Calculated properties

We ran DFT-HSE06 on interstitial Ag near the interface of amorphous Al2O3 on amorphous InGa3Zn2O8 (1.5 Å into the amorphous InGa3Zn2O8 from interface 2, bonded to 4 O at charge +3, bonded to 3 O + 1 Zn at charge +1) (remark: one site in one model; the glass itself may hold the carrier; includes a wider rearrangement of the stack; the defect moves or rebonds away from this site; not converged with the cell's size; includes rebonding) and found that its vertical CTL (+2 → +1) referenced to the VBM of a-InGa3Zn2O8 is 2.71 eV, its Franck-Condon relaxation energy in charge state +1 after the vertical transition from +2 is 1.90 eV and its configuration coordinate displacement ΔQ for the +2/+1 transition is 8.6 amu^½ Å. We ran DFT-HSE06 on interstitial O near the interface of amorphous HfO2 on amorphous InGa3Zn2O8 (1.1 Å into the amorphous InGa3Zn2O8 from interface 1, bonded to 1 Hf + 1 O at charge +2, bonded to 1 Ga + 1 Hf + 1 In at charge -2) (remark: one site in one model; this method missed its lab check; includes rebonding) and found that its vertical CTL (+2 → +1) referenced to the VBM of a-InGa3Zn2O8 is 3.66 eV, its Franck-Condon relaxation energy in charge state +1 after the vertical transition from +2 is 2.31 eV and its configuration coordinate displacement ΔQ for the +2/+1 transition is 19.7 amu^½ Å.